Calculated properties

Task: estimate the r2SCAN on r2SCAN+rVV10 geometries result for the adsorbed product of the step O-AlMe2* + N2H4 → O-AlMe(NHNH2)* + CH4 (earlier: AlMe3 monomer binds at O-H and loses Me as CH4) on (101) face of alpha-cristobalite SiO2 carrying 4.9 hydroxyls per square nanometre as single silanols (surface coverage 0.61 nm⁻²) (remark: the product may have lower forms).
Answer: ΔE_vac relative to the adsorbate-free surface -0.56 eV

Q: What does DLPNO-CCSD(T)/CBS//B3LYP-D4 plus ωB97M-V/SMD solvation give for hydrolysis of the Si–O bond in the SiO2 cluster model Si(OH)2F-OSi(OH)3 by H2O in aqueous solution (A-type (associative) path, +1 explicit H2O, neat water) (remark: this method missed its lab check)?
A: The ΔG of the reactant complex vs. separated reactants (25 °C) is 6.1 kJ mol⁻¹, the relative Gibbs energy of TS1 (Si-O formation, 25 °C, separated reactants taken as zero) is 46.6 kJ mol⁻¹, the Gibbs free energy of the first intermediate (adduct) relative to the separated reactants at 25 °C is 41.6 kJ mol⁻¹, the ΔG‡ of TS2 (2 H transfers) measured from the separated reactants at 25 °C is 87.7 kJ mol⁻¹, the Gibbs free energy of the second intermediate (adduct) relative to the separated reactants at 25 °C is 62.4 kJ mol⁻¹ and the ΔG(separated reactants → product complex) at 25 °C is 31.2 kJ mol⁻¹.

Q: What does r2SCAN meta-GGA give for the N_O defect in a-In-Ga-Zn-O with a cation ratio of In:Ga:Zn = 5:1:6 (O site, original bond lengths 1.82 Å (Ga), 1.85 Å (Zn), 2.06 Å (In)) (remark: a learned potential made the glass; not checked against measurements, and a related check on crystals missed; the RPA puts such levels lower in energy; one site in one model)?
A: The trap depth E_c − E_t (+1/-1) is 0.21 eV.

Task: estimate the BEEF-vdW on rev-vdW-DF2 geometries result for an ordered monolayer of the sulfonic acid C8H18O3S (R-SO3H → RSO3* + ½ H2, R = octyl) on clean nickel (111) surface (3.21 molecules/nm², 1 per cell) (remark: this kind of calculation missed its lab check; such changes were mostly too negative).
Answer: overlayer-induced change in work function ΔW 0.32 eV